Simulation summary

We ran r2SCAN+rVV10 on NaAl₅Ge (space group No. 129) and found that its E_f is -0.07 eV atom⁻¹.
When ZrSn (space group F-43m) is calculated with r2SCAN+rVV10 with independent particles and G0W0's gap, where absorption reaches 1 per μm, the threshold energy hν for an absorption coefficient of 1 per micron is 0.54 eV.
When SrPtSbH (space group No. 156) is calculated with r2SCAN, the magnetic moment per atom is 0.00 μB/atom.
When YBiTe3 (space group R3m) is calculated with r2SCAN, the E_f is -0.96 eV atom⁻¹.
We ran r2SCAN+rVV10 on KAu2Bi (space group Cmcm) and found that its magnetic moment per atom is 0.00 μB/atom.
When SrPdN (space group No. 131) is calculated with PBEsol, the density ρ is 6.32 g cm⁻³ and the DOS at the Fermi level is 0.39 per eV per atom.
We ran a calculation of effective masses (r2SCAN on HSE06+D3's structure, without spin-orbit coupling) on MoSeS (space group No. 186) and found that its avg. m_h* is 0.74 m_e, its m*_DOS,e is 1.72 m_e, its lightest principal electron mass is 0.47 m_e, its heaviest principal electron mass is 0.57 m_e, its vertical energy gap from the conduction band edge to the next band up is 0.97 eV and its hole density-of-states effective mass is 0.76 m_e.
When Y5Os4Si14 (space group P21/c) is calculated with r2SCAN, the magnetic moment per atom is 0.00 μB/atom.
We ran r2SCAN on CsBrF (space group No. 139) and found that its Debye velocity v_D is 1.50 km/s, its highest acoustic velocity v_max over all propagation directions is 3.67 km/s, its slowest speed of sound in any crystal direction is 1.07 km/s, its characteristic acoustic impedance of the polycrystalline material is 11.3 MRayl and its Cahill's glass limit of the phonon thermal conductivity at 300 K is 0.30 W m-1 K-1.
We ran r2SCAN+rVV10 on Li3HSe (space group Pm-3m) and found that its magnetic moment per atom is 0.00 μB/atom.
When (NO2F)(ClF5) (space group Cmc21) is calculated with HSE06, the computed band-gap energy is 5.23 eV.
We ran r2SCAN on BaBr₂O₄ (space group No. 12) and found that its low-frequency dielectric constant is 7.6.